| crystal | symmetry | system | functional | remark | result |
|---|---|---|---|---|---|
| hexagonal VN | P-6m2, no. 187 | Si dopant on a vanadium site, chemical potentials bounded by the elemental phases or spontaneous vacancy formation, competing compounds not considered | PBEsol on r2SCAN geometries | not checked against measurements | dissolution energy of Si from bulk Si (V-rich) 3.55 eV; dissolution energy of Si from bulk Si (N-rich) 0.80 eV |
| alpha-quartz SiO2 | - | Zr dopant on a Si site next to the Si vacancy, spin magnetic moments of 0 and 1 μB in charge states -2 and -3, respectively, metastable in charge state -2 | r2SCAN | it has rearranged away from the named sites; the same atoms are lower as another defect; a lower electronic state was found; one charge is never the lowest (negative U); an unsure charge correction; such values missed their lab check | Franck–Condon shift dFC in charge state -2, from the geometry of charge state -3 1.58 eV; Franck–Condon shift dFC in charge state -3, from the geometry of charge state -2 4.17 eV |
| Cu in place of one Si atom in the top plane of the Si/Ti-terminated Ti5Si3(0001) surface | - | - | rev-vdW-DF2 | - | height of Cu relative to the top atomic plane of the clean surface 0.07 angstrom; Cu displacement from the ideal lattice site 0.15 angstrom; shortest Cu–Ti distance 2.49 angstrom; Bader effective charge of Cu -0.94 e; Δr_max (host atoms) 0.31 angstrom |
| elementary step CH3CH(CH3)OH* ⟶ CH3CH(CH3)O* + H* on a Ru(0001) surface precovered with 4-isopropyltoluene at 0.6 nm⁻² | - | 1.59 nm² cell, cymene: p-cymene | harmonic transition-state theory on optB88-vdW//rev-vdW-DF2 | the same calculation in rev-vdW-DF2 missed its lab check on clean surfaces' barriers; any barrier to entering the layer is left out; may be too fast, as any rise to the separated fragments isn't counted | decadic logarithm of the reactive sticking coefficient at 300 °C in the absence of blocking by the layer -0.4 |
| clean Al(111) single-crystal surface | - | ordered monolayer of the carboxylic acid C19H38O2 (R-COOH → RCOO* + ½ H2, R = octadecyl), 4.15 molecules/nm², 2 per cell | BEEF-vdW on rev-vdW-DF2 geometries | this kind of calculation missed its lab check; such changes were mostly too negative; a thicker slab binds a little more weakly | change in work function after coating (Δφ) -1.50 eV |
| interstitial hydrogen near the SiO2-on-Si0.75Ge0.25(110) interface, Si0.75Ge0.25 strained to Si | - | in Si0.75Ge0.25, 9.5 Å from interface 2, bonds to 2 Si in charge state +1, to 1 Si in charge state -1 | HSE06 | one site in one model; shallow levels aren't counted | most stable defect charge state with the Fermi energy at the valence-band maximum of Si0.75Ge0.25 1 e; stable defect charge state at EF = EC of Si0.75Ge0.25 -1 e |
| transition state of the gas-phase ligand exchange NiH(tmeda)Cl + AlH3 → NiH2(tmeda) + AlH2Cl | - | singlet path, step 2 of 2; tmeda: tetramethylethylenediamine | ωB97X-D3(BJ) | - | r_Al–Cl (bond formed during the reaction) 2.22 angstrom; Al–Cl Mayer BO (bond made in the reaction) 0.76 |
| sixfold-coordinated site on ScF3(100) | - | ligand transfer F* + Al(CH3)3 → CH3* + AlF(CH3)2, which hands CH3 to a top Sc atom (originally bonded to 6 F), 1.62 nm² slab cell | HSE06-D3(BJ)//r2SCAN+rVV10 | not checked against measurements | adsorption energy of the reactant in the initial state, negative when bound -1.80 eV; reaction energy at infinite separation of both reactants and products 0.50 eV; E(adsorbed products) − E(separated reactants) -1.85 eV; product desorption energy 2.36 eV |
| amorphous oxide with a metal composition of In:Ga:Zn = 10:1:1 | - | In atom (neighbours O at 2.11, 2.16, 2.18 and 2.22 Å; H at 1.76 Å; nearest metal In at 3.09 Å; 1.76 Å from the defect) at an O vacancy with one H 2.3 Å away (charge -1; as H on metal; the missing O was bonded to 3 In; the metals nearest to the vacant site are In at 1.5 Å, In at 1.9 Å, In at 2.3 Å, In at 3.1 Å and In at 3.5 Å) | r2SCAN | not checked against measurements; a learned potential made the glass; it may ionize in a larger cell; metals trap two of the electrons, and in HSE06 such forms are almost never as stable as charge +1; without the cell's charged background, about 0.2 eV higher per unit of positive charge; with the core hole its sign may differ | In 1s XPS binding energy shift (initial-state approximation) referenced to the mean of all In sites in the defect-free film 0.03 eV; In 1s BE shift (initial state only, same atom, defective minus pristine) 0.21 eV |
| cubic AlAs | F-43m, no. 216 | primary As recoil, single 14.3 eV recoil along [1 0.08 0.09] in a 144-atom cell at 0 K, 4-fold Al coordination, launched 55° from the vector to a bonded neighbour, initial line of flight passing 1.5 Å from the Al atom 4.5 Å ahead | r2SCAN | not checked against measurements | stored energy of the relaxed damage 7.83 eV |
| orthorhombic IrSi | Pnma, no. 62 | La dopant on a Si site, chemical potentials bounded by the elemental phases or spontaneous vacancy formation, competing compounds not considered | r2SCAN | not checked against measurements; may not be converged with the cell's size | dissolution energy of La from bulk La (Ir-rich) 1.64 eV; dissolution energy of La from bulk La (Si-rich) 3.10 eV |
| third saddle point along the neutral hydrolysis path of the Si-O bond of Si(OH)2F-OSi(OH)3 (cluster model for SiO2) in water | - | 2 further explicit waters, in pure water, associative path; at this point: H transfer | B3LYP-D4/C-PCM | - | interatomic distance r(Si-O) for the bond to the departing group 1.840 angstrom; imaginary-mode frequency νi (magnitude) 521 cm^-1 |